First-principles data

Formula	Space group	Method	Calculated E_gap [eV]
Mg2FeMoO6	P1	HSE06 hybrid DFT	1.37